DFT results

V4AgAuS8 in Cm
functional: LDA
remark: doubtful: it includes the strain energy of another functional's geometry
V2AuS4–V2AgS4 mixing energy (Imm2 endmembers as reference): -1.948 meV atom⁻¹